CoPtNi3Al3 (space group Amm2) by LDA → density of states within about 0.4 eV of the Fermi level 0.688 states/eV per atom
cubic nickel oxide, neutral nickel monovacancy, 32-atom cell by r2SCAN (remark: not the ground state) → density of states within about 0.4 eV of the Fermi level 0.243 states/eV per atom, spin polarisation near the Fermi level 96.59 %, net spin moment of the cell 28 μB, largest spin moment on one atom 1.676 μB